With HSE06, we obtain for the (1 0 0) facet of orthorhombic CuNiSc (Cmcm) (5.9 Å film) a calculated bandgap energy of 0.00 eV.